DFT results

Within DFT (PBEsol), rock-salt TiN in No. 225 is found to have a density of states within about 0.2 eV of the Fermi energy of 0.404 states/eV per atom and a mean Fermi speed of 7.320 10⁵ m/s.
Within MACE-MPA-0 (machine-learned potential), NiPd2Co2Fe5 in No. 38 (+2% uniaxial strain along [100]) is found to have an average volume per atom of 12.7 Å^3/atom.
Within DFT (PBE), PtNa2H4 in No. 139 (-1.5% biaxial strain in the (100) plane) is found to have a m_e* of 0.52 m₀.
Within PET-OMAD-S (machine-learned potential), B2 AgSc is found to have an incompressibility of 86 GPa.
Al3InP2As2 in No. 25 was studied in r2SCAN meta-GGA, where its m_e* equals 0.30 m₀.
Within HSEsol, Hg6SSe3Te2 in No. 156 (on the lattice of Cd6SSe3Te2) is found to have a theoretical E_gap of 0.00 eV.
Within PET-OMat-S (machine-learned potential), BiFeI in No. 31 (-2.25% uniaxial strain along [001], other dimensions held) is found to have a ΔE vs. the undeformed cell of 5.896 meV/atom and a uniaxial tensile stress (negative in compression) of -3.277 GPa.
A 2D sheet of NiO was studied in DFT (PBEsol), where its total magnetic moment per atom equals 0.53 μ_B/atom.
Within vdW-DF2, FeTiSr2O6 in No. 225 (+3% uniaxial strain along [110]) (remark: doubtful) is found to have a total magnetic moment per atom of 0.40 μ_B/atom.
Si7C in P-43m (on the lattice of Ge7C) was studied in DFT (PBEsol), where its density of states within about 0.2 eV of the Fermi energy equals 0.063 states/eV per atom.
PTaF8 in Cmmm (at 1.5 GPa) was studied in HSE06@PBE, where its theoretical minimum direct band gap equals 4.004 eV.
Within DFT (PBEsol), Cd2STe in No. 115 is found to have an average volume per atom of 29.0 Å^3/atom.
Zr2Hf3C4N in No. 8 (-1% biaxial strain in the (100) plane) was studied in DFT (PBEsol), where its average volume per atom equals 12.1 Å^3/atom.
Within GLLB-SC, MgHgS2 in R3m is found to have a theoretical minimum direct band gap of 1.907 eV.
Within PBEsol+SOC, B1 HfN is found to have a density of states within about 0.2 eV of the Fermi energy of 0.295 states/eV per atom and a mean Fermi speed of 10.83 10⁵ m/s.
Within LDA (VWN), LuGdO3 in P3m1 (on the lattice of LaGdO3) is found to have a maximum atom-resolved spin moment of 6.887 μB.
TiGeO4 in No. 14 (-3% uniaxial strain along [100]) was studied in HSEsol, where its theoretical E_gap equals 3.22 eV.
CdZn3Se2Te2 in Pm was studied in r2SCAN meta-GGA, where its average volume per atom equals 26.9 Å^3/atom.
Within HSEsol, matlockite-type BaFI (-1.5% uniaxial strain along [110]) is found to have a theoretical minimum direct band gap of 5.022 eV.
Within DFT (PBEsol), WTaAs2 in No. 25 is found to have a theoretical E_gap of 0.00 eV.
Within r2SCAN meta-GGA, fluorite-type In2Pt (+2% biaxial strain in the (001) plane) is found to have a density of states within about 0.2 eV of the Fermi energy of 0.373 states/eV per atom, a mean Fermi speed of 11.60 10⁵ m/s, a ΔE vs. the undeformed cell of 6.988 meV/atom and a ⟨σ_∥⟩ (tension positive) of 2.567 GPa.
Within DFT (PBE), a 2D sheet of Sc2Sb2SeS2Te3 is found to have a nearest-neighbor distance averaged over all atoms of 2.712 angstrom, a thickness d from the bottommost to the topmost atom of 7.239 angstrom, an a-axis lattice constant of 4.049 angstrom, a length of lattice vector b of 7.080 angstrom and an average distance from the Sc site to its 6 nearest neighbors of 2.834 angstrom.
TiSi4C5 in No. 160 (at 2 GPa) was studied in SevenNet-l3i5+D3(BJ) (machine-learned potential), where its average volume per atom equals 10.6 Å^3/atom.
NiPdIrSi6 in No. 44 was studied in DFT (PBEsol), where its formation energy equals -0.46 eV/atom.
Within DFT (PBE), VTiO4 in No. 7 (-2.25% uniaxial strain along [010]) is found to have a total magnetic moment per atom of 0.17 μ_B/atom.
Within PET-OMat-S (machine-learned potential), Mg4WSiO8 in P3m1 is found to have a lowest q = 0 optical phonon frequency ν_opt (minus sign if imaginary) of 52.87 cm⁻¹.
Within DFT (PBE), Cd3Ba3SiGe2 in No. 155 is found to have an average volume per atom of 31.1 Å^3/atom.
Within DFT (PBE), Al4AsSb3 in No. 160 (+3% biaxial strain in the (0001) plane, other dimensions held) is found to have a ΔE vs. the undeformed cell of 19.12 meV/atom and a ⟨σ_∥⟩ (tension positive) of 3.334 GPa.
Within DFT (PBE), Ga2TeS in Ima2 (+1.5% biaxial strain in the (001) plane, other dimensions held) is found to have a ΔE vs. the undeformed cell of 2.003 meV/atom and a ⟨σ_∥⟩ (tension positive) of 0.913 GPa.
SnSiO4 in No. 7 (+4.5% biaxial strain in the (001) plane) was studied in DFT (PBEsol), where its ΔE vs. the undeformed cell equals 5.342 meV/atom and its ⟨σ_∥⟩ (tension positive) equals 1.358 GPa.
SnScGeSbSe5 in No. 156 (-1% biaxial strain in the (0001) plane) was studied in rVV10, where its directionally averaged hole effective mass (harmonic mean) equals 0.457 m₀, its ΔE vs. the undeformed cell equals 1.515 meV/atom and its ⟨σ_∥⟩ (tension positive) equals -0.941 GPa.
Within HSE06@PBE, Na2GeO3 in No. 36 (+3% biaxial strain in the (001) plane) is found to have a theoretical minimum direct band gap of 4.981 eV.